| compound | space group | case | theory | result |
|---|---|---|---|---|
| trigonal Sr2Br2ClI | P3m1 | - | PET-OMAD-S (machine-learned potential) | volume per atom 45.4 A^3/atom |
| tetragonal WGeSi(100) surface | I4mm | 8.1 Å slab | GGA-PBEsol | near-Fermi-level density of states (DOS, window half-width ≈ 0.2 eV) 0.546 states/eV per atom |
| orthorhombic TiNbSi4(010) surface | Amm2 | 5.3 Å slab | GGA-PBE | specific surface energy 1.93 J/m2 |
| orthorhombic RbThCuS3 | Cmcm | neutral copper vacancy defect (Vac_Cu), 36-atom cell, μ_i = μ_i(pure element) | GGA-PBEsol | formation energy E_f 1.61 eV |
| Sb4SSe2Te3 | Cm | - | PBE+D3(BJ) | volume per atom 28.3 A^3/atom |
| orthorhombic Zr6CN5 | Cmmm | oxygen-for-nitrogen substitution (O_N) (site 3 of 3), doped with 10% oxygen | r²SCAN | lattice constant a 4.601 Å; lattice constant b 13.87 Å; c-axis lattice parameter 4.605 Å; average of the 6 shortest interatomic distances from the doping site 2.369 Å; change in cell volume per atom 0.083 % |
| monoclinic SnSi2O6 | C2 | nitrogen-for-oxygen substitution (N_O) (site 2 of 3), 1 in every 24 substituted | SevenNet-0 (machine-learned potential) | substitutional energy 5.00 eV |
| monoclinic Na2LiRh3O6(010) surface | C2/m | 9.4 Å slab | revPBE | E_vac − E_F 3.20 eV |